First-principles data

r²SCAN+rVV10 run on (111)-oriented polar orthorhombic Hf0.5Zr0.5O2 (space group Pca2_1) between short-circuited (0001)-oriented ruthenium electrodes, 6 cation planes thick, ordered alloy, hcp Ru strained to fit the film, abrupt single-domain model, polarization counted from cubic fluorite, with 1/2 N added for each outermost cation at its top interface, polarized toward the top interface, at the interface that the polarization points away from (remark: not checked against measurements) finished: areal number density of film Hf to electrode Ru contacts = 15.5 per nm², minimum distance between Hf in the film and Ru in the electrode = 2.99 Å, average length of interfacial contacts between Hf atoms of the film and Ru atoms of the electrode = 3.43 Å
collision-limit rate theory on r²SCAN-D4//ωB97X-D3(BJ) run on ligand exchange between ScBr3 and SiH3N(CH3)2 to give Sc(N(CH3)2)Br2 and SiH3Br in the gas phase (remark: not checked against measurements; no saddle was found, and the real rate may be far lower; the pair may be trapped as a complex) finished: upper limit to log₁₀ k at 100 °C (high-pressure limit, k in cm³ molecule⁻¹ s⁻¹) = -15.1, upper limit to log₁₀ k at 200 °C (high-pressure limit, k in cm³ molecule⁻¹ s⁻¹) = -14.0, upper limit to log₁₀ k at 300 °C (high-pressure limit, k in cm³ molecule⁻¹ s⁻¹) = -13.2, upper limit to log₁₀ k at 400 °C (high-pressure limit, k in cm³ molecule⁻¹ s⁻¹) = -12.7
RPBE on r²SCAN geometries run on an extra Mo atom in amorphous Ru37Ta37N26, relaxed from the largest voids, mean over sites (remark: not checked against measurements; a learned potential made the glass) finished: E_sol vs. bulk Mo = 1.20 eV
PBEsol run on nickel disilicide (NiSi2), open [11-2] step on the (111) surface, fluorite structure, unreconstructed, terrace ending in a whole Si-Ni-Si layer, one layer high, from the vicinal (021) surface with terraces 3.8 Å wide, third lowest-energy edge termination in PBEsol at midway chemical potentials, whose least coordinated atom is Si with 4 neighbours, stoichiometric finished: step relaxation energy per period (unrelaxed minus relaxed) = 369 meV, additional missing neighbours per period along the step compared with the terraces (within 2.80 Å) = 6, period along the step edge = 6.60 Å, height difference between adjacent terraces = 3.11 Å
rev-vdW-DF2 with HSE06 band edges run on indium monoarsenide (InAs), Pt_i center, Δμi = 0 for all elements, relative to the elemental phases (remark: a lower state may be missing; not checked against measurements) finished: formation energy with the Fermi level at midgap = 1.37 eV, lowest-formation-energy charge state at midgap = 1 e
scalar-relativistic Hartree-Fock run on pair of neutral Mn and Ta atoms in vacuum, spin-polarized (unrestricted), lowest state found (remark: unlike r2SCAN's) finished: net number of unpaired electrons at 0.7 Å = 0.00
r²SCAN+rVV10 run on Au(111) with its terrace covered by 0.9 F per nm², etch step *Au + *F → AuF(g) (the Au is an adatom, and takes F from the terrace), 1.16 nm² slab cell (remark: not checked against measurements) finished: overall reaction energy to the desorbed products = 2.73 eV, surface reaction energy before product desorption = -0.09 eV, reaction energy of the product desorption step = 2.82 eV, reaction energy to the adsorbed product in its most stable configuration found = -0.25 eV, desorption energy of the gas-phase product from its most stable adsorbed configuration found = 2.97 eV
HSE06-D3(BJ)//r²SCAN+rVV10 with a ωB97M-V cluster correction run on Br/Si(001)-(2×1), Br-covered everywhere but the reaction site, reaction SiHCl3(g) → SiHCl2* + Cl* (dissociative adsorption) at the two atoms of one dimer (bare Si and bare Si), in-plane supercell area 2.36 nm² (remark: not checked against measurements) finished: E_ads before reaction (negative = bound) = -0.77 eV, E(product) − E(separated reactants) = -2.09 eV
r²SCAN+rVV10 run on shorted SrRuO3(001)/PbTiO3(001)/SrRuO3(001) MFM stack (tetragonal P4mm ferroelectric, RuO2 electrode termination), film: 17 cation layers, termination: PbO, biaxial strain: -1%, electrodes: SrRuO3 (cubic perovskite) strained to the film, model: abrupt single-domain, layer order: interface to interface in the direction of P (remark: not checked against measurements) finished: layer-resolved out-of-plane cation–anion polar shift (cation layer 7) = 0.38 Å, layer-resolved out-of-plane cation–anion polar shift (cation layer 8) = 0.31 Å, layer-resolved out-of-plane cation–anion polar shift (cation layer 9) = 0.38 Å, layer-resolved out-of-plane cation–anion polar shift (cation layer 10) = 0.31 Å, layer-resolved out-of-plane cation–anion polar shift (cation layer 11) = 0.38 Å, layer-resolved out-of-plane cation–anion polar shift (cation layer 12) = 0.31 Å
r²SCAN run on interstitial O2 molecule in a-InGaZnO of composition In:Ga:Zn = 1:1:2, at the edge of a void, where it stays an S = 1 O2 molecule at net charge 0, neither O attached to a metal atom (remark: a learned potential made the glass; not checked against measurements, and a related check on crystals missed; one site in one model) finished: charge-state transition level (0/2-) under the CBM = 0.14 eV, charge-state transition level (0/-) under the CBM = 0.12 eV, charge-state transition level (-/2-) under the CBM = 0.17 eV
scalar-relativistic PBE0 run on pair of neutral Ru and I atoms in vacuum, pair energy minus the sum of the isolated-atom energies, lowest state found (remark: not checked against measurements) finished: pair interaction energy at an interatomic distance of 1.4 Å = 47.77 eV, pair interaction energy at an interatomic distance of 1.5 Å = 30.34 eV, pair interaction energy at an interatomic distance of 1.6 Å = 18.71 eV, pair interaction energy at an interatomic distance of 1.8 Å = 5.806 eV, pair interaction energy at an interatomic distance of 2 Å = 0.257 eV, pair interaction energy at an interatomic distance of 2.2 Å = -1.986 eV
TASK run on interstitial H near the interface of SiO2 on Si(001) under 1.5% biaxial tension, d = 0.4 Å from interface 1 into a-SiO2, bonding: 1 Si (q = +1), 1 H (q = -1) (remark: one site in one model; shallow levels aren't counted; includes a wider rearrangement of the stack; the defect moves or rebonds away from this site; its depth differs with its charge) finished: q(EF = E_VBM), Si = 1 e, stable charge q with the Fermi energy at the bottom of the Si conduction band = -1 e
r²SCAN+rVV10 with PBEsol's Born charges and ε∞ run on oxygen-deficient Al-doped rutile TiO2 (2 Ti-site Al and 1 O vacancy in 16 f.u.), most stable configuration found, (100)-oriented film, +1% in-plane biaxial strain, P1 symmetry, axes of the ideal rutile cell, monodomain at 0 K and fixed strain (remark: this method missed its lab check; the rutile cell can't hold a distortion that may lower it; the cell is polar, so this may be a frozen ferroelectric's response; r2SCAN+rVV10 missed a lab check of how strain shifts anatase's soft mode; undoped rutile TiO2 comes out much too soft) finished: out-of-plane induced polarization at 1 MV/cm (softer sense) = 8.38 μC/cm², stored energy density U (E = 1 MV/cm, out of plane, softer polarity) = 4.11 J/cm³
r²SCAN run on niobium disilicide (NbSi2) in P6222, #180, Nb_Si center finished: Ω_rel (supercell size: 162 sites) = 8.4 Å^3, net atomic charge of antisite Nb from Bader analysis = 0.70 e
transition-state theory on optB88-vdW//r²SCAN+rVV10 (no better than guessing on published processes) run on bare TiN(100) compared with a-Si3N4 terminated by 4.3 NH2 and 4.3 NH groups per nm², initial uptake of RuO4 after the inhibitor ethanol (100 Pa; a full layer wherever it stays), P_prec = 10 Pa (remark: r2SCAN+rVV10 missed its lab check on sticking probabilities; first steps on ideal surfaces, not a film's selectivity; one patch of a glass that a learned potential made; the limits are for a further step that takes 1 s or no time; the slab has a lower form; this approach missed its lab check on selectivity; uptake on Si3N4 is rough; uptake on TiN(100) is rough) finished: log₁₀ of uptake rate on TiN(100) over Si3N4 (lower limit, 350 °C) = 6.7, upper-bound log10 uptake-rate ratio TiN(100)/Si3N4 at 350 °C = 8.4
r²SCAN run on w-AlN:Sc with Sc at 20.8% of cation sites, cell and ions relaxed to zero stress, single Al38Sc10N48 SQS cell finished: a-axis lattice constant = 3.201 Å, unit-cell dimension along the c axis = 5.017 Å
LAK on r²SCAN geometries run on amorphous In-Ga oxide (In:Ga = 1:1), In atom (neighbours O at 2.00, 2.05 and 2.14 Å; H at 1.71 Å; nearest metal In at 3.19 Å; 1.71 Å from the defect) at interstitial H (charge -1; as H on metal; nearest metals In at 1.7 Å, In at 2.0 Å, Ga at 3.2 Å, Ga at 3.5 Å and In at 3.5 Å) (remark: such values missed their lab check, which had only other elements; a learned potential made the glass; usually not the lowest form at this charge; includes a lasting rearrangement of the glass) finished: ¹¹⁵In NQCC (C_Q) = 399 MHz, η (EFG) = 0.67
harmonic transition-state theory on RPBE//rev-vdW-DF2 run on the reaction RuO4* → RuO3* + O* on Al-terminated RuAl(100) precovered with 6.5 CH3 per nm², 1.07 nm² cell (remark: the barrier may be too high, as the path starts above the reactants' lowest state; the saddle has no imaginary mode on a rigid slab; the layer rearranges into a higher form than its reference, and a lower one may exist; may be too fast, as any rise to the separated fragments isn't counted) finished: log10 of the unblocked reaction probability per gas-surface encounter at 300 °C (no blocking by the layer) = 0.0
transition-state theory on rev-vdW-DF2//r²SCAN+rVV10 run on a-Si3N4 with 4.3 NH2/nm² and 4.3 NH/nm², reaction MoF6 → MoF5* + F* (opening one of the surface's Si-N bonds), 1.16 nm² surface unit cell, gas-phase pressure of 10 Pa (remark: this method missed its lab check on sticking probabilities; its edge-sharing tetrahedra may be unusually reactive; one patch of a glass that a learned potential made; the slab has a lower form; with estimated vibrations) finished: Arrhenius activation energy at 250 °C, relative to the adsorbed state = 0.48 eV, log k (base 10, k in s⁻¹) for the surface reaction from the adsorbed state at 250 °C = 8.4, log10 of the backward rate constant (s⁻¹) at 250 °C = 1.1, log10 of the site-normalised forward rate (s⁻¹) at 250 °C, reverse step neglected = 2.9
PBEsol run on Ge(100)-(2×1), with one H on each dimer atom, band of the symmetric Si-C stretch of CH3 bonded to Si (one mode per cell) at the reacting site after the step Ge-H* + SiMe3(NMe2) → Ge-SiMe3* + HNMe2, 1.3 nm² cell (remark: not checked against measurements; the product may have lower forms) finished: IR intensity per cell with the field normal to the surface = 5.9 km/mol
ωB97M-V//ωB97X-D3(BJ) run on gaseous Re(NH2), name: amidorhenium (remark: a structure keeps a stray imaginary mode) finished: energy of the relaxed anion relative to the anion at the neutral geometry = -0.18 eV
r²SCAN run on calcium difluoride (CaF2) in Fm-3m, #225, interstitial sodium diffusion, path: the lowest for long-range travel, charge +1 (remark: not checked against measurements) finished: Em = 2.55 eV, ΔVm (> 0 if the migration barrier rises under compression) = 9.6 Å^3, strain derivative of the migration barrier for biaxial strain in the (001) plane (tensile positive), minimum over orientations = -82 meV/%, rate of change of the diffusion barrier with equibiaxial tensile strain in the (001) plane, highest value over orientations = -75 meV/%, min. dE_m/dε over orientations (uniaxial stress ∥ [110], tensile ε > 0) = -54 meV/%, highest change in migration barrier per unit tensile strain over all orientations, uniaxial stress along [110] = 14 meV/%
rev-vdW-DF2 run on N2(ads) → 2 N(ads) on mixed-terminated (Al/Co) CoAl(110) finished: r‡(N–N), breaking bond = 1.81 Å, rigid-slab imaginary frequency at the first-order saddle point, given as a positive number = 487 1/cm, Bader charge on the adsorbate in the transition state (net) = -2.22 e, ZPE difference between transition state and initial state = -0.08 eV
transition-state theory on r²SCAN+rVV10 run on bare Mo(110) surface, reaction [CH3O3S]* + Mo(CO)6 → [CH3O3S]Mo(CO)5* + CO at a full inhibitor layer of methanesulfonic acid (bound by MeSO3H → CH3SO3* + ½ H2; 5.9 per nm²), 1.54 nm² surface unit cell, gas-phase pressure of 10 Pa (remark: not checked against measurements; with estimated vibrations) finished: Arrhenius activation energy at 250 °C, relative to the adsorbed state = 1.26 eV, log₁₀ of the Arrhenius prefactor for the surface reaction starting from the adsorbed state, in s⁻¹, at 250 °C = 9.0, log k (base 10, k in s⁻¹) for the surface reaction from the adsorbed state at 250 °C = -3.2, log10 of the backward rate constant (s⁻¹) at 250 °C = 5.2, log10 of the reactive sticking probability at 250 °C = -16.0